First-principles data

Task: estimate the PET-MAD-S 1.6+D3(BJ) (machine-learned potential) result for C28H24N2O4S4 in No. 2 (at 2 GPa) (remark: without LO-TO splitting).
Answer: maximum zone-center phonon frequency (no LO-TO splitting) 3235 1/cm

Q: What does PBEsol give for As3In7P4 in No. 160 (R3m order with 29% unlike pairs) (remark: without LO-TO splitting)?
A: The maximum zone-center phonon frequency (no LO-TO splitting) is 324 1/cm.

Task: estimate the EAM (force field) result for FeTa7 in No. 229 (remark: without LO-TO splitting).
Answer: maximum zone-center phonon frequency (no LO-TO splitting) 192 1/cm

Q: What does rVV10 give for Hf2SnTe10V2 in No. 164 (remark: without LO-TO splitting)?
A: The maximum zone-center phonon frequency (no LO-TO splitting) is 219 1/cm.

Task: estimate the r²SCAN result for TiGaCl6 in R-3 (remark: without LO-TO splitting).
Answer: maximum zone-center phonon frequency (no LO-TO splitting) 281 1/cm

Q: What does MACE-MPA-0 (machine-learned potential) give for Ga7NP6 in R3m (remark: without LO-TO splitting)?
A: The maximum zone-center phonon frequency (no LO-TO splitting) is 531 1/cm.

Q: What does BLYP give for Br6SnZn in No. 148 (remark: without LO-TO splitting)?
A: The maximum zone-center phonon frequency (no LO-TO splitting) is 167 1/cm.

Task: estimate the SevenNet-0 (machine-learned potential) result for AgAu2In2Pd3 in No. 160 (remark: without LO-TO splitting).
Answer: maximum zone-center phonon frequency (no LO-TO splitting) 132 1/cm

Task: estimate the HSE06 result for Ir3MoTi4 in No. 139 (remark: without LO-TO splitting).
Answer: maximum zone-center phonon frequency (no LO-TO splitting) 358 1/cm

Q: What does MACE-MPA-0 (machine-learned potential) give for TiMn2Mg in P4/mmm (remark: without LO-TO splitting)?
A: The maximum zone-center phonon frequency (no LO-TO splitting) is 309 1/cm.

Q: What does SevenNet-l3i5 (machine-learned potential) give for B2Fe5Pb in No. 140 (remark: without LO-TO splitting)?
A: The maximum zone-center phonon frequency (no LO-TO splitting) is 632 1/cm.

Task: estimate the WC result for MoO6Sc2 in No. 121 (remark: without LO-TO splitting).
Answer: maximum zone-center phonon frequency (no LO-TO splitting) 958 1/cm